the reaction Ru(CH2CHCHCH2)(PhEt)* → Ru(CH2CHCHCH2)* + PhEt* on Ru(0001), PhEt: ethylbenzene by harmonic transition-state theory on optB88-vdW//rev-vdW-DF2 (remark: the same calculation in rev-vdW-DF2 missed its lab check on barriers; a bond is so stretched that an adsorbate may be little more than its pieces) → base-10 logarithm of the forward reaction rate constant in s⁻¹ at 200 °C 9.6, base-10 logarithm of the forward reaction rate constant in s⁻¹ at 300 °C 10.1, base-10 logarithm of the forward reaction rate constant in s⁻¹ at 400 °C 10.4
reaction cyclo[CCCHCHCH]* → CCHCHCHC* on Mo(110) precovered with 10.7 O per nm², supercell area of 1.12 nm² by harmonic transition-state theory on r²SCAN+rVV10//rev-vdW-DF2 (remark: the same calculation in rev-vdW-DF2 missed its lab check on clean surfaces' barriers; the layer has a lower arrangement that the search missed) → base-10 logarithm of the forward reaction rate constant in s⁻¹ at 200 °C 5.3, base-10 logarithm of the forward reaction rate constant in s⁻¹ at 300 °C 6.7, base-10 logarithm of the forward reaction rate constant in s⁻¹ at 400 °C 7.7
dissociation of adsorbed cyclo[C(CHCH2)CHCHCHCH] into cyclo[C(CHCH)CHCHCHCH]* and H* on Rh(100) by harmonic transition-state theory on r²SCAN+rVV10//rev-vdW-DF2 (remark: the same calculation in rev-vdW-DF2 missed its lab check on barriers) → base-10 logarithm of the forward reaction rate constant in s⁻¹ at 200 °C 9.1, base-10 logarithm of the forward reaction rate constant in s⁻¹ at 300 °C 9.8, base-10 logarithm of the forward reaction rate constant in s⁻¹ at 400 °C 10.2, log10 kb (s⁻¹ per site, unit coverages) at 300 °C 8.1
elementary step *HCOOH → *HCOO + *H on Ir(111) in the presence of 1.9 adsorbed MeCp per nm², supercell area of 1.61 nm² by harmonic transition-state theory on r²SCAN+rVV10//rev-vdW-DF2 (remark: the same calculation in rev-vdW-DF2 missed its lab check on clean surfaces' barriers) → base-10 logarithm of the forward reaction rate constant in s⁻¹ at 200 °C 12.1, base-10 logarithm of the forward reaction rate constant in s⁻¹ at 300 °C 12.2, base-10 logarithm of the forward reaction rate constant in s⁻¹ at 400 °C 12.3, log10 kb (s⁻¹ per site, unit coverages) at 300 °C 5.5